First-principles data

Task: estimate the r²SCAN result for Ca4AuZn (space group P4/mmm).
Answer: elastic modulus c11 56.4 GPa, elastic modulus c12 19.3 GPa, elastic modulus c13 19.0 GPa, elastic modulus c33 42.0 GPa, elastic modulus c44 15.8 GPa and elastic modulus c66 17.2 GPa